With DFT-LDA, we obtain for trigonal Y3As2Bi [#164] (-0.8% isotropic strain within the (0001) plane) a calculated bandgap of 0.00 eV.
Calculations on orthorhombic Ti2BiNaO6 [#44] (same cell size and shape as NaBiHf2O6) with r2SCAN meta-GGA yield a calculated Eg^dir of 3.086 eV. Experiment gives unstrained Na0.5Bi0.5TiO3 (alloy, R3c) an optical gap of 3.03 eV (ceramic, UV-visible).
With DFT-LDA, we obtain for YPb2SbO6 [C2/m] (+4.5% shear strain between [001] and [010]) a strain energy per atom of 5.456 meV per atom and a tangential stress of 2.819 GPa.
Calculations on monoclinic In6Te5S [#8] with r2SCAN+D3(BJ) yield an average distance from Te to its 3 nearest neighbors of 2.842 Å and an average distance from S to its 3 nearest neighbors of 2.560 Å.
Calculations on orthorhombic Zn3CdSeTe3 [#38] ((010) biaxial strain, ε∥ = +1%, ε⊥ = 0) with HSE06 hybrid DFT yield a calculated bandgap of 1.70 eV.
With SG4, we obtain for triclinic Sn2CdZnP3As [#1] a harmonic mean of the directional hole effective masses of 0.087 m_e.
With DFT-LDA, we obtain for trigonal ZrP2O6F2 [#164] (+3% isotropic strain within the (0001) plane) a volume of 12.8 Å³/atom.
Calculations on cubic SnCrMn2 [#216] with HSE06 hybrid DFT yield a volume of 19.0 Å³/atom.
With DFT (PBEsol), we obtain for monoclinic HgLi2GeS2Se2 [#5] (remark: without LO-TO splitting) an ω_max(Γ) of 398 1/cm.
Calculations on monoclinic ZnCd2 [#12] with HSE06 hybrid DFT yield a volume of 20.3 Å³/atom.
With rev-vdW-DF2, we obtain for tetragonal Cu5Ag [#123] a calculated bandgap of 0.00 eV.
Calculations on orthorhombic AuNaRbAs [#40] with PET-OMAD-S (machine-learned potential) yield a volume of 27.6 Å³/atom.
With HSE06 hybrid DFT, we obtain for triclinic Ga7N3Sb3As [#1] a calculated bandgap of 0.56 eV.
Calculations on CoC2N2S2 [P-1] with rVV10 (remark: doubtful) yield a CBM effective mass of 2.01 m_e.
Calculations on MoTi2SiC4 [P3m1] with DFT (PBEsol) yield a DOS near EF (about ±0.2 eV) of 0.317 states/eV per atom, a G_VRH of 55.56 GPa, a modulus of elasticity (Hill average) of 152.3 GPa, an elastic stiffness coefficient c11 of 285.2 GPa, an elastic stiffness coefficient c12 of 158.9 GPa and an elastic stiffness coefficient c13 of 147.4 GPa.
Calculations on RbAlBr6 [P1] with mBEEF (remark: doubtful) yield a harmonic mean of the directional hole effective masses of 3.797 m_e.